Simulation summary

Q: What does PBEsol give for amorphous-phase Ru48Al12N40 (melt-quenched) (remark: some light atoms bonded to each other; not fully relaxed; a learned potential made the glass)?
A: The density of states at the Fermi level is 0.58 states/(eV atom).